Computed values

rhombohedral TlAsTe₂ in R-3m, #166 was studied in r2SCAN, of the electrons alone, at long wavelengths, where its optical index n equals 5.570 and its n_max − n_min equals 0.155.

tetragonal thallium tetrafluoroaluminate in I4/mcm, #140 was studied in r2SCAN, of the electrons alone, at long wavelengths, where its optical index n equals 1.657 and its n_max − n_min equals 0.111.

Within r2SCAN, of the electrons alone, rhombohedral thallium bismuth diselenide in R-3m, #166 is found to have an optical index n of 3.960 and a n_max − n_min of 0.143.

Within r2SCAN, of the electrons alone, at long wavelengths, rhombohedral indium trifluoride in R-3c, #167 is found to have an optical index n of 1.491 and a n_max − n_min of 0.016. Measurements on it find a refractive index of 1.453 (at 589 nm).

monoclinic Li₂BAsO₄ in Cc, #9 was studied in r2SCAN, of the electrons alone, at long wavelengths, where its optical index n equals 1.581 and its n_max − n_min equals 0.165.

tetragonal Rb₂KScF₆ was studied in r2SCAN, of the electrons alone, at long wavelengths, where its optical index n equals 1.436 and its n_max − n_min equals 0.006.

Within r2SCAN, of the electrons alone, half-Heusler LiMgP is found to have an optical index n of 2.487 and a n_max − n_min of 0.000.

anti-Ruddlesden-Popper Sr₄Sb₂O was studied in r2SCAN, of the electrons alone, at long wavelengths, where its optical index n equals 2.675 and its n_max − n_min equals 0.089.